{"compound": "A-type lanthanum oxide", "system": "substitutional copper on the lanthanum site (CuLa), charge +1, spin 1/2, about C1 symmetry, nucleus: La with 7 O at 2.34 to 2.82 Å, 2.73 Å from the atom with the most spin", "method": "PBEsol on HSE06 geometries", "remark": "a lower, rearranged state exists; the isotropic part lacks core polarization", "¹³⁹La Fermi contact hyperfine coupling [MHz]": -8.88, "anisotropic HF constant b of ¹³⁹La (defined by A∥ = a + 2b) [MHz]": -0.61}